DFT results

interstitial H$_{2}$ in a-InGaZnO$_{4}$ (cooling rate 270 K/ps), average over sites adjacent to voids / DD-PBE0 + transition-state theory with r2SCAN prefactors (remark: a learned potential made the glass; not checked against measurements) / log10 of the lowest-barrier hop's rate per second, charge 0, H$_{2}$ moving to another site, at 100 °C 2.9 / log10 of the lowest-barrier hop's rate per second, charge 0, H$_{2}$ moving to another site, at 250 °C 5.6 / log10 of the lowest-barrier hop's rate per second, charge 0, H$_{2}$ moving to another site, at 400 °C 7.1